Within r2SCAN on HSE06 geometries, a nearest-neighbor S_O–La_Hf pair in m-HfO2 (charge 0, spin 1/2, on the O site with 3 Hf at a mean 2.08 Å, about C1 symmetry, nucleus: O with 3 Hf at 2.06 to 2.24 Å and 1 S at 2.32 Å, 2.32 Å from the atom with the most spin) (remark: this charge is never the stable one) is found to have a ¹⁷O quadrupolar coupling constant CQ of -3.33 MHz and a ∫(ρ↑ − ρ↓) dV over the atom's Voronoi cell of 0.288 electrons. Within r2SCAN on HSE06 geometries, the Co_Zr defect in m-ZrO2 (charge -1, spin 2, about C1 symmetry, nucleus: O with 1 Co at 2.11 Å and 3 Zr at 2.15 to 2.27 Å, 2.11 Å from the atom with the most spin) is found to have a ¹⁷O quadrupolar coupling constant CQ of -1.66 MHz and a ∫(ρ↑ − ρ↓) dV over the atom's Voronoi cell of 0.113 electrons.